* titanium mononitride: r²SCAN elastic modulus C44 175.2 GPa, Voigt-Reuss-Hill Poisson ratio ν_VRH 0.226, longitudinal sound velocity vl (polycrystalline) 10.18 km/s, vt (polycrystal) 6.057 km/s, θD from the mean sound velocity 941.8 K [experimental value: C44 170 GPa (cubic), Poisson's ratio 0.19 (cubic), longitudinal speed of sound 9.4 km/s (Brillouin scattering), transverse speed of sound 5.72 km/s (Brillouin scattering), Debye temperature 650 K]
* YScIn2N4 (P4mm): PET-OMAD-S (machine-learned potential) elastic modulus C44 115.6 GPa, Voigt-Reuss-Hill Poisson ratio ν_VRH 0.241, longitudinal sound velocity vl (polycrystalline) 6.689 km/s, vt (polycrystal) 3.905 km/s, θD from the mean sound velocity 552.8 K
* trigonal Ca-Li compound Ca2Li3 (P-3m1, trigonal): PET-MAD-S 1.6 (machine-learned potential) elastic modulus C44 14.53 GPa, Voigt-Reuss-Hill Poisson ratio ν_VRH 0.240, longitudinal sound velocity vl (polycrystalline) 4.817 km/s, vt (polycrystal) 2.817 km/s, θD from the mean sound velocity 296.6 K
* YSc2AlN4 (R3m): PBEsol elastic modulus C44 132.9 GPa, Voigt-Reuss-Hill Poisson ratio ν_VRH 0.233, longitudinal sound velocity vl (polycrystalline) 8.895 km/s, vt (polycrystal) 5.250 km/s, θD from the mean sound velocity 773.9 K
* tetragonal Mg-Sc-Ni compound MgSc2Ni (P4/mmm, tetragonal): MACE-MPA-0 (machine-learned potential) elastic modulus C44 42.07 GPa, Voigt-Reuss-Hill Poisson ratio ν_VRH 0.286, longitudinal sound velocity vl (polycrystalline) 5.239 km/s, vt (polycrystal) 2.867 km/s, θD from the mean sound velocity 351.9 K
* tetragonal ordered Hf0.5Ti1.5Pd (P4mm, tetragonal): PET-OMat-S (machine-learned potential) elastic modulus C44 71.43 GPa, Voigt-Reuss-Hill Poisson ratio ν_VRH 0.332, longitudinal sound velocity vl (polycrystalline) 4.782 km/s, vt (polycrystal) 2.399 km/s, θD from the mean sound velocity 311.5 K
* tetragonal CaScSe2 (calcium scandium selenide) (P4/mmm, tetragonal): PET-OMAD-S (machine-learned potential) elastic modulus C44 29.13 GPa, Voigt-Reuss-Hill Poisson ratio ν_VRH 0.253, longitudinal sound velocity vl (polycrystalline) 5.204 km/s, vt (polycrystal) 2.992 km/s, θD from the mean sound velocity 353.4 K
* tetragonal Mo-Pt-Ag compound MoPt2Ag (P4/mmm, tetragonal): MACE-MPA-0 (machine-learned potential) elastic modulus C44 65.66 GPa, Voigt-Reuss-Hill Poisson ratio ν_VRH 0.328, longitudinal sound velocity vl (polycrystalline) 4.164 km/s, vt (polycrystal) 2.106 km/s, θD from the mean sound velocity 278.3 K
* trigonal BaSm2O3 (barium samarium oxide) (P-3m1, trigonal): MACE-MPA-0 (machine-learned potential) elastic modulus C44 56.05 GPa, Voigt-Reuss-Hill Poisson ratio ν_VRH 0.284, longitudinal sound velocity vl (polycrystalline) 4.684 km/s, vt (polycrystal) 2.571 km/s, θD from the mean sound velocity 332.0 K
* rhombohedral ZnAl4As4S (R3m, rhombohedral): PET-OMat-S (machine-learned potential) elastic modulus C44 34.11 GPa, Voigt-Reuss-Hill Poisson ratio ν_VRH 0.257, longitudinal sound velocity vl (polycrystalline) 5.653 km/s, vt (polycrystal) 3.234 km/s, θD from the mean sound velocity 376.4 K
* cubic Li-Rh-Mg compound LiRh2Mg (Fm-3m, cubic): PBEsol elastic modulus C44 62.78 GPa, Voigt-Reuss-Hill Poisson ratio ν_VRH 0.382
* rhombohedral ordered In0.6Ga0.4As0.8Sb0.2 (R3m, rhombohedral): PBEsol elastic modulus C44 24.50 GPa, Voigt-Reuss-Hill Poisson ratio ν_VRH 0.281, hardness (Vickers, empirical estimate) 4.278 GPa, longitudinal sound velocity vl (polycrystalline) 4.101 km/s, vt (polycrystal) 2.263 km/s, θD from the mean sound velocity 249.7 K
* cubic Ca-La-Pd-Cu compound CaLaPdCu (F-43m, cubic): HSE06 elastic modulus C44 21.29 GPa, Voigt-Reuss-Hill Poisson ratio ν_VRH 0.316, longitudinal sound velocity vl (polycrystalline) 3.732 km/s, vt (polycrystal) 1.937 km/s, θD from the mean sound velocity 224.4 K
* tetragonal BeGa2SiN4 (I-42m, tetragonal): PET-OMAD-S (machine-learned potential) elastic modulus C44 166.9 GPa, Voigt-Reuss-Hill Poisson ratio ν_VRH 0.244, longitudinal sound velocity vl (polycrystalline) 8.615 km/s, vt (polycrystal) 5.016 km/s, θD from the mean sound velocity 773.5 K
* hexagonal Nb4C2SnS (P-6m2, hexagonal): PET-OMat-S (machine-learned potential) elastic modulus C44 112.8 GPa, Voigt-Reuss-Hill Poisson ratio ν_VRH 0.241, longitudinal sound velocity vl (polycrystalline) 6.334 km/s, vt (polycrystal) 3.701 km/s, θD from the mean sound velocity 494.9 K
* delafossite AgInO2 (R-3m): r²SCAN elastic modulus C44 9.83 GPa, highest phonon frequency at q = 0 for the cell used in the calculation 610.3 cm-1, Voigt-Reuss-Hill Poisson ratio ν_VRH 0.385